According to r²SCAN+U, NiGa2GeO6 in C2/c has a largest spin moment within a sphere of 1.69 μB.
According to r²SCAN+U+rVV10, KFeCl4 in Pnna has a largest spin moment within a sphere of 3.91 μB and a best other order less best altermagnet of -1.3 meV per magnetic atom.
According to r2SCAN, Cu4CoGe2S7 in C2 has a largest spin moment within a sphere of 2.23 μB.
At the r2SCAN level, Ba2CuO2Se in P4/mmm shows a largest spin moment within a sphere of 0.47 μB.
At the r²SCAN+U level, Co2B2O5 in P-1 shows a largest spin moment within a sphere of 2.62 μB.
At the r2SCAN level, Na2MnS3 in C2/m shows a largest spin moment within a sphere of 3.05 μB.
According to r2SCAN, Ir2CrGa in P4/mmm has a largest spin moment within a sphere of 2.45 μB.
At the r2SCAN level, Mo3Mn3B4 in Amm2 shows a largest spin moment within a sphere of 2.48 μB.
At the r²SCAN+U level, Cu5Cr2O10 in P-1 shows a largest spin moment within a sphere of 0.67 μB.
According to r²SCAN+U, CaLaV2O6 in Pm has a largest spin moment within a sphere of 1.36 μB, a mean spin splitting in the top 1 eV of filled states of 0.003 eV, a mean spin splitting in the bottom 1 eV of empty states of 0.003 eV and a best other order less best altermagnet of 14 meV per magnetic atom.
According to r2SCAN, CaMnPd6 in P4/mmm has a largest spin moment within a sphere of 4.20 μB.
At the r²SCAN+U level, Co3(C2O4)(SeO3)2 in C2/m shows a largest spin moment within a sphere of 2.62 μB.
According to r2SCAN, NbVS2 in Pnma has a largest spin moment within a sphere of 1.34 μB.
At the r²SCAN+U level, InNp2F8 in C2/m shows a largest spin moment within a sphere of 3.15 μB.
At the r²SCAN+U level, InCr2VO6 in R3 shows a largest spin moment within a sphere of 2.45 μB.
According to r²SCAN+U, NiSbBO5 in C2/c has a largest spin moment within a sphere of 1.69 μB.
According to r2SCAN, Y3MgCo in P-1 has a largest spin moment within a sphere of 1.28 μB.
According to r2SCAN, Ce2PtIn8 in P4/mmm has a largest spin moment within a sphere of 0.98 μB.
According to r²SCAN+rVV10, Ba2InCmTe5 in Cmc21 has a largest spin moment within a sphere of 6.81 μB and a best other order less best altermagnet of -1.6 meV per magnetic atom.
According to r2SCAN, K3PtO2 in Pnnm has a largest spin moment within a sphere of 0.40 μB and a best other order less best altermagnet of -0.4 meV per magnetic atom.
At the r²SCAN+rVV10 level, K3USe4 in P2/c shows a largest spin moment within a sphere of 1.34 μB.
According to r2SCAN, Hf2CrSi2 in C2/m has a largest spin moment within a sphere of 2.34 μB.
According to r²SCAN+rVV10, KCeAuTe3 in P21/m has a largest spin moment within a sphere of 0.40 μB.
According to r²SCAN+rVV10, K2Ag2NpSe4 in C2/m has a largest spin moment within a sphere of 3.11 μB.